DFT results

[HSE06] gallium antimonide, thin film exposing the (110) face, about 9 Å thick, with Bi for the outermost Sb: IP = 4.36 eV
[PBEsol] rhodium trifluoride(112̄0) surface (R3̄c), 9.8 Å film: IP = 6.93 eV
[PBEsol] titanium orthosilicate(010) surface (Cmmm), 9.4 Å film: IP = 7.38 eV
[PBE] LaTaO4 (Cmc21), (010) surface, 22.5 Å film: IP = 6.09 eV